Simulation summary

FeCoNi6 (space group Cmcm, No. 63), (010) biaxial strain, ε = +0.5% by PBEsol => longest Ni bond length in the first coordination shell 2.500 Å, ε_zz (z normal to the (010) plane) -0.586 %
Sc2Ni2Zn (space group Immm, No. 71) by r²SCAN => longest Ni bond length in the first coordination shell 2.805 Å
NiAg5In4 (space group C2/m, No. 12), (001) biaxial strain, ε = -1.2% by r²SCAN => longest Ni bond length in the first coordination shell 2.820 Å, ε_zz (z normal to the (001) plane) 1.235 %
NiPS3 (space group C2/m), +1% uniaxial strain along [100] by r²SCAN+rVV10 => longest Ni bond length in the first coordination shell 2.457 Å, average lateral strain -0.174 %
HfZrNi8As4 (space group Cmmm, No. 65), (100) biaxial strain, ε = +1% by r²SCAN => longest Ni bond length in the first coordination shell 2.610 Å, ε_zz (z normal to the (100) plane) -0.953 %
Nb2NiBi (space group P21/m, No. 11), (010) biaxial strain, ε = +0.5% by r²SCAN => longest Ni bond length in the first coordination shell 2.646 Å, ε_zz (z normal to the (010) plane) -0.578 %
Fe3Ir2PdNi6 (space group Pmm2, No. 25), (001) biaxial strain, ε = -1.2% by PBEsol => longest Ni bond length in the first coordination shell 2.631 Å, ε_zz (z normal to the (001) plane) 1.347 %
Ni2Cu3 (space group Immm, No. 71), (100) biaxial strain, ε = +2% by PBEsol => longest Ni bond length in the first coordination shell 2.565 Å, ε_zz (z normal to the (100) plane) -1.358 %
Ni5Al6 (space group Immm), +1% biaxial strain in the (001) plane by r²SCAN => longest Ni bond length in the first coordination shell 2.910 Å, ε_zz (z normal to the (001) plane) -0.619 %
Ca4Ni4Al (space group C2/m, No. 12), (010) biaxial strain, ε = +1.5% by r²SCAN => longest Ni bond length in the first coordination shell 2.657 Å, ε_zz (z normal to the (010) plane) -0.933 %
Zr2PtNiSi4 (space group Pm, No. 6), (100) biaxial strain, ε = -1.5% by r²SCAN => longest Ni bond length in the first coordination shell 2.505 Å, ε_zz (z normal to the (100) plane) 1.477 %
SrIrNi (space group Imma, No. 74), -0.8% uniaxial deformation along [100] by r²SCAN => longest Ni bond length in the first coordination shell 2.694 Å, average lateral strain 0.319 %